Calculated properties

crystal  functional  remark  activation barrier from the adsorbed reactant [eV]
decomposition of surface-bound RuH2(PF3) to surface-bound RuH(PF3) and hydrogen adatom on Ru(0001)  rev-vdW-DF2  this method missed its lab check; the barrier may be too low, as DFT didn't follow the whole path  0.09